H2AlCl5 (P1) was studied in HSE06+D3, where its lowest optical phonon at the zone centre (negative if imaginary) equals 36.64 cm⁻¹. Within HSE06 hybrid DFT, MgGaAl (I4mm) is found to have a lowest optical phonon at the zone centre (negative if imaginary) of 104.6 cm⁻¹.